## gaseous Mo(NtBu)(OH), name: (tert-butylimido)(hydroxo)molybdenum
ωB97M-V without VV10//ωB97X-D3(BJ) results
μ_tot: 0.99 D

## wurtzite Ga0.75Sc0.25N alloyed with In at 4.17% of the cation sites, fully relaxed, single Ga34Sc12In2N48 SQS
r2SCAN+rVV10 results
effective CN of N: 3.9
mean bond length around N: 1.985 Å

## TiN(111), with a full layer of O in the places of the next N, and H on one O in three, C atom (bonded to 3 H and Al; one of 2 alike) of intact adsorbed AlMe2Cl, coverage 1.08 per nm²
RPBE ΔSCF on r2SCAN+rVV10 geometries results
remark: not checked against measurements; an idealized termination; the hole is probably overscreened in this small cell
C 1s XPS chemical shift vs. gas-phase Al(CH3)2Cl (its C bonded to 3 H and Al), corrected by adding the work function of the surface without the adsorbate: -2.71 eV

## rutile TiO2 (201)[010] symmetric tilt grain boundary
r2SCAN results
remark: not checked against measurements; may depend on the cell's size
work of separation relative to the crystal's relaxed free surfaces: 1.18 J m-2

## short-circuited TiN(001)/BaTiO3(001)/TiN(001) heterostructure with BaTiO3 in the tetragonal P4mm phase, 16 cation planes thick, ending in TiO2 below and BaO above, rock-salt TiN strained to fit the film, abrupt single-domain model, polarized toward the top interface
RPBE on r2SCAN+rVV10 geometries results
remark: not checked against measurements; the electrode is strained by up to 6.1%; carriers spilled into the film in r2SCAN+rVV10, so barriers and fields reflect a pinned band edge, not the interface
out-of-plane electric field in the film (negative when opposite to the polarization): -0.6 MV/cm

## coherently strained Pb film on a WS2 monolayer, 1 atomic layer
r2SCAN+rVV10 results
work function (WF): 4.23 eV
shortest distance between the first layer and substrate S atoms: 3.50 Å
first-layer Bader charge per atom: 0.06 e
magnitude of the Hirshfeld spin population N↑ − N↓ per atom in the top layer: 0.00 μ_B

## the aqueous equilibrium [Ti(OH)4(H2O)2] + C6H13NO4 ⇌ [Ti(C6H11NO4)(OH)2] + 4 H2O, ligand, in any protonation state: bicinate
ωB97M-V/SMD//B3LYP-D4 with no outer waters results
remark: not checked against measurements, and ωB97M-V/SMD's mean absolute error on binding constants is 8.1 log units
log K at 25 °C: 13.7
ΔG° of reaction at 25 °C: -78.3 kJ/mol

## Cu(110) under 3% of biaxial tension
PBEsol results
WF: 4.54 eV

## amorphous InZnO_x (In/Zn = 5/1), O atom (bonded to 1 In and 2 Zn; 2.85 Å from the defect) at interstitial H (charge -1; as H on metal; nearest metals In at 1.9 Å, In at 2.3 Å, Zn at 2.6 Å, Zn at 2.9 Å and In at 3.2 Å)
LAK on r2SCAN geometries results
remark: such values missed their lab check; a learned potential made the glass; usually not the lowest form at this charge
electric quadrupole coupling constant C_Q of the O-17 nucleus: 4.20 MHz

## the reaction C2H6* → 2 CH3* on Al/Co-terminated CoAl(110)
RPBE//rev-vdW-DF2 results
remark: not checked against measurements
reaction energy for separately adsorbed reactants and products: 0.41 eV

## the reaction 2 Al(CH3CH(CH2)CH3)3(g) + Cu(acac)2(g) → CuAl2(s) + 2 Hacac(g) + 6 CH3C(CH2)CH3(g) + 2 H2(g), Hacac: acetylacetone (enol), acac: acetylacetonate
ωB97M(2) with measured sublimation enthalpies and rev-vdW-DF2's formation energy of the solid results
remark: the same calculation in ωB97M-V missed its lab check
heat of reaction at 298 K (ΔH): 2.67 eV

## Si–O bond cleavage in SiF3-OSi(OH)2F (a cluster model of SiO2) by HF2⁻ in aqueous solution, with 3 extra explicit water molecules and 1 M etchant, via an associative route
ωB97M-V/C-PCM//B3LYP-D4 results
remark: this method missed its lab check; in ωB97M-V/SMD it lies below a neighboring minimum, so is no barrier from that side
Gibbs free energy of TS3 (H transfer) relative to the separated reactants at 25 °C: -45.4 kJ/mol